Computed values

formula  space group  case  theory  calculated band gap [eV]
(11-20) Mg<sub>2</sub>AsI surface  R3m, No. 160  t<sub>film</sub> = 8.8 Å  LAK  1.88
BaCaHf2O6  I-42m  -  GGA-PBEsol  4.06